DFT results

Zr2SnGeO8 (I-42m) was studied in PBE, where its hole mass (harmonic mean over directions) equals 2.137 m_e.

Hg1 S2 Zn1(11-20) surface (P3m1) (5.9 Å film) was studied in PBE, where its ionization potential equals 6.0 eV.

Ge4 N8 Si1 Sn1 (R3m) was studied in PET-OMat-S (machine-learned potential), where its bulk modulus equals 209 GPa.

Within r2SCAN, C1 Li1(100) surface (Immm) (7.3 Å film) is found to have a calculated smallest direct gap of 4.027 eV.

A neutral Se-site vacancy (V<sub>Se</sub>) in Hf2 S4 Se2 Zr1 (C2/m) (27-atom cell) was studied in PBE+D3(BJ), where its mean outward shift of the defect site's first shell of neighbours equals 0.291 Å and its largest shift of a host atom equals 0.294 Å.

C1 Ge2 Si1 (P-4m2) was studied in WC, where its density of states within about 0.4 eV of the Fermi level equals 0.075 states/eV per atom.

O4 Si1 Ti1 (I4<sub>1</sub>md) was studied in HSE06, where its calculated widest gap near the Fermi level equals 3.311 eV and its calculated gap between filled and empty levels equals 3.311 eV.

Within PET-OMAD-S (machine-learned potential), Nb1 Si4 Ti1(110) surface (F222) (8.3 Å film) is found to have a surface energy of 2.5 J/m2.

Within mBJ, a neutral N interstitial in Si4N4SeO (Cm) (30-atom cell) is found to have a net spin moment of the cell of 1 μB and a largest spin moment on one atom of 0.612 μB.

Within r²SCAN+D3(BJ), Ge1 Hf1 O8 Si1 Zr1 (I-4) (remark: doubtful: the k-points may have missed a band edge, or a crossing of bands) is found to have an electron effective mass of 3.04 m_e.

Within r2SCAN, a Zn atom occupying a Ga lattice site (Zn<sub>Ga</sub>) (site 2 of 4) in Ca3 Ga8 (Immm) (6.25% Zn) is found to have a density of states within about 0.4 eV of the Fermi level of 0.315 states/eV per atom.

Cd6Se2STe3 (P31m) was studied in HSEsol, where its calculated band gap equals 0.9 eV.

The (11-20) surface of CaAl2PbSi (P3m1) (6.5 Å film) was studied in PBE, where its ionization potential equals 3.9 eV.

The (11-20) surface of ZnSiN2 (R-3m) (7.1 Å film) was studied in PBE+D3(BJ), where its electron affinity equals 4.4 eV.

Within r2SCAN, N2 Ta1 W1 (Cm) is found to have a density of states within about 0.2 eV of the Fermi level of 0.495 states/eV per atom.

A Si atom occupying a N lattice site (Si<sub>N</sub>) in Al2 N1 P1 (R-3m) (1 in 7) was studied in PBE+D3, where its substitution energy equals 2.3 eV.

A neutral O-site vacancy (V<sub>O</sub>) (next to 1 Sn and 1 Ti) in Ba2 O6 Sn1 Ti1 (Amm2) (40-atom cell) was studied in r2SCAN, where its calculated widest gap near the Fermi level equals 1.707 eV and its calculated gap between filled and empty levels equals 1.707 eV.

4H-Ag(0001) surface (P6<sub>3</sub>/mmc) (4.7 Å film) was studied in SCC-DFTB (tight binding), where its surface energy equals 1.0 J/m2. In the lab, Ag (Fm-3m) shows a mean surface energy of 1.14 J/m² (crystal-vapour).

Ag2 Ni1 Sn1 (P4/nmm) was studied in PBEsol, where its density of states within about 0.2 eV of the Fermi level equals 0.454 states/eV per atom, its shear modulus (Hill average) equals 30.98 GPa, its Young's modulus (Hill average) equals 85.56 GPa, its elastic constant C11 equals 165.7 GPa, its elastic constant C12 equals 87.81 GPa and its elastic constant C13 equals 110.0 GPa.

Within PBE+D3(BJ), the (001) surface of Sr2CuO4 (I4/mmm) (12.4 Å film) (remark: doubtful) is found to have a density of states within about 0.2 eV of the Fermi level of 0.414 states/eV per atom.

A film, in (110) orientation, of Mg1 O1 (about 10 Å thick) was studied in PBEsol, where its electron affinity equals 2.6 eV.

C4 Mo1 Ta2 W1 (Amm2) was studied in PBEsol, where its lattice constant a equals 2.952 Å, its lattice constant b equals 5.687 Å and its lattice constant c equals 10.25 Å.

Within PBE, a Sn atom occupying an As lattice site (Sn<sub>As</sub>) (site 2 of 3) in Al1 As1 In1 P1 (Pm) (1 in 6) is found to have a lattice constant a of 5.892 Å, a lattice constant b of 4.123 Å, a lattice constant c of 12.50 Å, a mean distance from the doped site to its 4 nearest neighbours of 2.717 Å and a change in volume per atom of 2.093 %.

Within PBEsol, a neutral Ga antisite on the Ti site (Ga<sub>Ti</sub>) in Ga3 Ti1 (Pm-3m) (32-atom cell, Ga-rich) (remark: doubtful) is found to have a formation energy of 0.5 eV.